DFT results

formula & space group & system & theory & result \\
\hline
Sc₂AlGaO₆ & Cm & -1.2% (010) biaxial strain & PET-OMat-S (machine-learned potential) & energy relative to the unstrained cell 3.545 meV/atom; mean in-plane stress, positive in tension -4.257 GPa \\
NaSrTa2O6 & Cmmm & - & LDA & lattice constant a 7.835 Å; lattice constant b 7.859 Å; lattice constant c 3.985 Å; density 7.694 g/cm³; mean distance to the nearest neighbour 2.108 Å; shortest distance from O to its first shell of neighbours 1.983 Å \\